Computed values

With HISS, we obtain for an undercoordinated Ge atom (three bonds to Si, one dangling bond) near the boundary between SiO2 and the (001) surface of relaxed Si0.75Ge0.25 (0.5 Å into the Si0.75Ge0.25 from interface 2, total charge 0, reaction: Ge-H → bare Ge + H in a nearby bond) (remark: one path at one site in one model; more than one step, with one saddle converged; the products have a lower arrangement; the same calculation in HSE06 missed its lab check) a reverse barrier of 0.40 eV.
With rev-vdW-DF2//r2SCAN+rVV10, we obtain for the etch step *Ga + *NH2 + HF(g) + HF(g) → *Ga-F + HF(g) + NH3(g) (HF turning NH2 into NH3, with a second HF as the proton's relay) on GaN(0001) with 75% of the surface Ga atoms terminated by NH2 and 25% by NH3 (1.05 nm² surface cell) (remark: not checked against measurements; a barrierless path may exist; a higher saddle may lie on the way; the polar slab has an unscreened field; the saddle covers only a later part of the step; the saddle covers only part of the step) a reverse barrier (from the adsorbed products) of 0.16 eV.
With HSE06, we obtain for an unsaturated bond on a Ge atom bonded to three other Ge atoms, close to the interface of GeO2 on Ge(001) (0.9 Å into the Ge from interface 1, total charge 0, reaction: Ge-Cl + H2O → Ge-OH + HCl) (remark: one path at one site in one model; the products have a lower arrangement; not checked against measurements) a reverse barrier of 0.23 eV and a reaction energy (final less initial state) of 0.71 eV.
With r2SCAN+rVV10, we obtain for the reaction N-H* + N-Si(NH2)3* → (N)2Si(NH2)2* + NH3 (condensation; following N-H* + SiCl4 → N-SiCl3* + HCl and then N-SiCl3* + NH3 → N-SiCl2(NH2)* + HCl and then N-SiCl2(NH2)* + NH3 → N-SiCl(NH2)2* + HCl and then N-SiCl(NH2)2* + NH3 → N-Si(NH2)3* + HCl; the grafted Si is bonded to one NH of the surface) on β-Si3N4(0001) with respective NH2 and NH surface densities of 6.0 and 6.0 nm⁻² (1.50 nm² supercell) (remark: not checked against measurements; a higher saddle may lie on the way; the by-product is still bonded) a reverse barrier (from the adsorbed products) of 0.38 eV.
With RPBE, we obtain for a C dangling-bond centre (C adatom over second-layer C, three Si neighbours) near the SiO2 interface of polar-face 4H-SiC (0.5 Å into the amorphous SiO2 from interface 1, the Si face, (0001), of 4H-SiC against SiO2, total charge 0, reaction: C• + HF → C-F + H) (remark: one path at one site in one model; a route with other bond changes is lower; the released atom ends up bonded, not free; an end point may not be fully relaxed; the climb out of an intermediate well exceeds this barrier; more than one step, with one saddle converged; not checked against measurements) a reverse barrier of 1.75 eV.
Calculations on a Ge-centred dangling bond with Si₂Ge back-bonds near the SiO2/Si0.5Ge0.5(001) interface with Si0.5Ge0.5 at its own relaxed lattice constant (0.5 Å into the Si0.5Ge0.5 from interface 2, total charge 0, reaction: Ge-H → H in one of that atom's back bonds) with RPBE (remark: one path at one site in one model; the products have a lower arrangement; the same calculation in HSE06 missed its lab check) yield a reverse barrier of 0.07 eV and a reaction energy (final less initial state) of 1.22 eV.
Calculations on the ligand transfer O* + COF2 → O-COF* + F*, which hands F to a top Al atom (originally bonded to 3 O) on unmodified α-Al2O3(0001) surface (1.37 nm² surface cell) with ωB97M-V//r2SCAN+rVV10 (remark: not checked against measurements; a barrierless path may exist; a higher saddle may lie on the way; the saddle covers only a later part of the step; the saddle covers only part of the step) yield a reverse barrier of 1.24 eV.
With r2SCAN+rVV10, we obtain for the reaction OH* + CF3COOH → O2CCF3* + H2O (surface group's replacement) on hydroxylated anatase TiO2(001), with 4.7 terminal OH per nm² (1.28 nm² cell) (remark: not checked against measurements; a higher saddle may lie on the way; the saddle covers only a later part of the step; the saddle covers only part of the step) a reverse barrier (from the adsorbed products) of 0.03 eV.
With r2SCAN, we obtain for dangling bond on a silicon atom with two Si and one O nearest neighbors, in the vicinity of the Al2O3/Si(001) interface (0.6 Å into the Si from interface 1, the upper (001) face of Si against Al2O3, total charge 0, reaction: among the atoms of Si-H + HCl, a step that breaks Si-H and O-H and forms Si-Cl, Al-O and H-H) (remark: one path at one site in one model; a more direct path may be much lower; the products have a lower arrangement; not checked against measurements) a reverse barrier of 0.64 eV.
With rev-vdW-DF2//r2SCAN+rVV10, we obtain for the reaction Zn-O-H* + SiH(NMe2)3 → Zn-O-SiH(NMe2)2* + HNMe2 (next cycle's ligand exchange; following O-H* + ZnMe2 → O-ZnMe* + CH4 and then O-ZnMe* + H2O → O-Zn(OH)* + CH4; the grafted Zn is bonded to one O and one OH of the surface) on hydroxylated α-cristobalite SiO2(101) (single silanols, 4.9 OH/nm²) (1.63 nm² supercell) (remark: r2SCAN+rVV10 missed its lab check on barriers; a higher saddle may lie on the way; the barrier may be largely the molecule's release from another site; the by-product is still bonded; the reference surface relaxed to a lower form) a reverse barrier (from the adsorbed products) of 0.04 eV.
Calculations on the reaction In(CH3)3(g) → In(CH3)2* + CH3* (dissociative adsorption) at two atoms of one trimer (bare As and bare As) on bare (111)B face of InAs reconstructed with 2×2 periodicity (1.92 nm² surface cell) with RPBE//r2SCAN+rVV10 (remark: r2SCAN+rVV10 missed its lab check on barriers; other bonds change too) yield a reverse barrier of 0.60 eV.
Calculations on the etch step *OH + *OH → *O + H2O(g) (H2O forming from OH and a neighbouring OH; once the site has reacted with 2 HBr) on adsorbate-free hexagonal La2O3(0001) (1.20 nm² surface cell) with HSE06-D3(BJ)//r2SCAN+rVV10 (remark: not checked against measurements; the initial surface may have a lower form; the product is barely a minimum) yield a reverse barrier (from the adsorbed products) of 0.01 eV.
Calculations on the etch step *ZnF2 + *O + HF(g) + HF(g) → *ZnF2-F + *O-H + HF(g), where F is shared with Zn and Zn (HF splitting its H-F bond over ZnF2 and O, with a second HF as the proton's relay) on fluorinated wurtzite ZnO (0001) surface carrying 5.6 bridging F atoms per nm² (1.08 nm² surface cell) with rev-vdW-DF2//r2SCAN+rVV10 (remark: not checked against measurements; a barrierless path may exist; a higher saddle may lie on the way; other bonds change too; the polar slab has an unscreened field; the product isn't quite the equation's; the saddle covers only a later part of the step; the saddle covers only part of the step) yield a reverse barrier (from the adsorbed products) of 0.24 eV.
With RPBE, we obtain for an unsaturated bond on a Si atom bonded to three other Si atoms, close to the interface of HfO2 on Si(001) (0.7 Å into the Si from interface 2, the lower (001) face of Si against HfO2, total charge 0, reaction: Si-Cl + H2O → Si-OH + HCl) (remark: one path at one site in one model; an end point may not be fully relaxed; more than one step, with one saddle converged; the path dips below its end; not checked against measurements) a reverse barrier of 1.17 eV.
Calculations on an O vacancy near the o-Hf0.5Zr0.5O2(100)/a-SiO2 interface (1.8 Å into the orthorhombic Hf0.5Zr0.5O2 from interface 1, total charge +2, reaction: H in the O vacancy + H on a nearby anion → the vacancy + H2) with HISS (remark: one path at one site in one model; the vacancy has moved by the end; may include a change elsewhere in the stack; not checked against measurements) yield a reverse barrier of 3.50 eV.
With HSE06, we obtain for intact Si–O bond near the amorphous Al2O3/amorphous SiO2 interface (0.4 Å into the amorphous Al2O3 from interface 1, total charge 0, reaction: Si-O + H2O → Si-OH + H-O) (remark: one path at one site in one model; not checked against measurements) a reverse barrier of 1.91 eV.
Calculations on the etch step (*Si)SiCl3 → *SiCl + SiCl2(g) (SiCl2 leaving; once the site has reacted with 2 HCl) on (110) surface of silicon with every outermost atom terminated by a single hydrogen atom (1.25 nm² surface cell) with HSE06-D3(BJ)//r2SCAN+rVV10 with a CCSD(T) cluster correction (remark: r2SCAN+rVV10 missed its lab check on barriers; a higher saddle may lie on the way; a lower path may exist; may include the relief of strain in an etched pit; other bonds change too) yield a reverse barrier (from the adsorbed products) of 1.64 eV.
With RPBE, we obtain for an N dangling bond (back-bonded to two Si) near the nitrided SiO2/Si(110) interface (0.3 Å into the amorphous SiO2 from interface 2, total charge 0, reaction: N-H → bare N + H on a nearby anion) (remark: one path at one site in one model; the end is hardly a minimum; not checked against measurements) a reverse barrier of 0.04 eV and a reaction energy (final less initial state) of 2.10 eV.
With HSE06, we obtain for an O vacancy near the interface of SiO2 on the polar faces of GaN (6.1 Å into the amorphous SiO2 from interface 1, the Ga face, (0001), of GaN against SiO2, total charge 0, reaction: Si-Si + a free H atom → Si• + H-Si, or a bridge of H) (remark: one path at one site in one model; not checked against measurements) a reverse barrier of 2.02 eV.
With rev-vdW-DF2//r2SCAN+rVV10, we obtain for the etch step (*Ge)GeF3 + H2O(g) → *GeH + GeF3(OH)(g) (H2O breaking the last Ge-Ge back bond; once the site has reacted with 2 F2) on Ge(110), with one F on each top Ge atom (1.36 nm² cell) (remark: r2SCAN+rVV10 missed its lab check on barriers; a higher saddle may lie on the way; may include the relief of strain in an etched pit; other bonds change too; the saddle covers only a later part of the step; the saddle covers only part of the step) a reverse barrier (from the adsorbed products) of 0.79 eV.
With r2SCAN+rVV10, we obtain for the etch step Cl(g) → Cl (on the site's own Ge), with none of the surface's bonds parted, though Ge-Ge is stretched to 3.0 Å (the first reaction of Cl• near the Ge-Si dimer bond of (*Ge)2(*SiCl)GeCl) on Si0.5Ge0.5(100)-(2×1), with one Cl on each dimer atom (at a site where one Ge atom starts bonded to Cl at 2.16, Ge at 2.44, Ge at 2.45, Si at 2.47 Å, 1.22 nm² cell) (remark: this method missed its lab check on barriers; a structure isn't fully relaxed; another bond may react more easily; its electronic state is in doubt; one random arrangement of the alloy; semilocal DFT tends to lower or remove radicals' barriers; the etchant has already bound at the start; the saddle covers only part of the step; the saddle may be that of another motion) a reverse barrier of 0.16 eV.
With r2SCAN+rVV10, we obtain for the reaction O-H* + SiH2(NEt2)2 → O-SiH2(NEt2)* + HNEt2 (first ligand exchange) on hydroxylated m-HfO2 ((-111)) with surface densities of 2.3 terminal OH, 2.3 bridging OH and 2.3 H2O per nm² (1.31 nm² surface cell) (remark: this method missed its lab check on barriers; a lower path may exist; other bonds change too) a reverse barrier (from an intermediate) of 1.48 eV.
With RPBE//r2SCAN+rVV10, we obtain for the reaction Ti(NMe2)4 → Ti(NMe2)3* + NMe2* (dissociative adsorption) on Ru(0001)-(2×2)-O surface (0.25 ML, hcp sites) (1.01 nm² surface cell) (remark: r2SCAN+rVV10 missed its lab check on barriers; a higher saddle may lie on the way; crowded by its periodic images; other bonds change too; the saddle covers only a later part of the step; the saddle covers only part of the step) a reverse barrier of 0.18 eV.
With HSE06, we obtain for V_O near the a-La2O3/a-HfO2 interface (0.5 Å into the amorphous La2O3 from interface 1, total charge 0, reaction: the O vacancy + H2 → 2 H on its cations) (remark: one path at one site in one model; the H2 is bound to the site; a doubtful saddle; no saddle lies above both ends; not checked against measurements) a reverse barrier of 2.34 eV.
With r2SCAN, we obtain for dangling bond on a germanium atom with two Ge and one O nearest neighbors, in the vicinity of the Al2O3/Ge(001) interface (0.9 Å into the Ge from interface 1, the upper (001) face of Ge against Al2O3, total charge -1, reaction: Ge-H + H in a bond of the channel → bare Ge + H2) (remark: one path at one site in one model; not checked against measurements) a reverse barrier of 1.65 eV.
With r2SCAN+rVV10, we obtain for a Ga dangling bond (backed by three N) near the interface of SiO2 on the polar faces of Al0.25Ga0.75N (0.6 Å into the Al0.25Ga0.75N from interface 1, the metal face, (0001), of Al0.25Ga0.75N against SiO2, total charge 0, reaction: among the atoms of Ga-H + HCl, a step that breaks Ga-O, Ga-H and Cl-H and forms Al-Cl and H-H) (remark: one path at one site in one model; a more direct path may be much lower; an end point may not be fully relaxed; may include a change elsewhere in the stack; more than one step, with one saddle converged; the path dips below its end; not checked against measurements) a reverse barrier of 1.35 eV.
With r2SCAN, we obtain for near-interface O vacancy in Al2SiO5/GaN(0001) (2.4 Å into the amorphous Al2SiO5 from interface 1, the Ga face, (0001), of GaN against Al2SiO5, total charge 0, reaction: Si-Si + H2 → Si-H + H-Si) (remark: one path at one site in one model; not checked against measurements) a reverse barrier of 2.49 eV.
Calculations on a Ge dangling bond (backed by three Ge) near the interface of HfO2 on Ge(001) (0.6 Å into the Ge from interface 1, the upper (001) face of Ge against HfO2, total charge 0, reaction: Ge-H → H in one of that atom's back bonds) with HISS (remark: one path at one site in one model; the bonds that change differ from those named; not checked against measurements) yield a reverse barrier of 0.21 eV.
Calculations on an N DB with two Si back bonds near the Si3N4/(001) Si interface (0.0 Å into the Si from interface 2, total charge -1, reaction: N-H + H in a bond of the channel → bare N + H2) with HISS (remark: one path at one site in one model; the bonds that change differ from those named; the end is hardly a minimum; not checked against measurements) yield a reverse barrier of 0.07 eV and a reaction energy (final less initial state) of 1.28 eV.
With HSE06-D3(BJ)//r2SCAN+rVV10, we obtain for the etch step *AsH2 + *AsH → *As + AsH3(g) (AsH3 forming from AsH2 and a neighbouring AsH; once the site has reacted with 3 HCl) on pristine In0.5Ga0.5As(110) (1.46 nm² surface cell) (remark: not checked against measurements; a higher saddle may lie on the way; the alloy is an ordered stand-in; the initial surface may have a lower form; the product's form varies between like surfaces; the saddle covers only a later part of the step; the saddle covers only part of the step) a reverse barrier (from the adsorbed products) of 0.63 eV.
Calculations on the reaction O-Zr(NMe2)3* + H2O → O-Zr(NMe2)2(OH)* + HNMe2 (co-reactant's ligand exchange; following O-H* + Zr(NMe2)4 → O-Zr(NMe2)3* + HNMe2; the grafted Zr is bonded to two O and one OH of the surface) on amorphous Ta2O5 with 4.7 OH per nm² (1.27 nm² cell) with HSE06-D3(BJ)//r2SCAN+rVV10 (remark: r2SCAN+rVV10 missed its lab check on barriers; a higher saddle may lie on the way; one patch of a glass that a learned potential made; other bonds change too; the reference surface relaxed to a lower form; the starting fragment isn't quite the equation's) yield a reverse barrier (from the adsorbed products) of 1.77 eV and an overall barrier (largest rise from any state to a later one, desorption included) of 0.88 eV.
With r2SCAN+rVV10, we obtain for an As dangling bond with three Ga back bonds close to the interface of HfO2 on (110) GaAs (1.2 Å into the GaAs from interface 2, the lower (110) face of GaAs against HfO2, total charge 0, reaction: As• + NH3 → As-NH2 + H) (remark: one path at one site in one model; the released atom ends up bonded, not free; the climb out of an intermediate well exceeds this barrier; more than one step, with one saddle converged; not checked against measurements) a reverse barrier of 0.34 eV.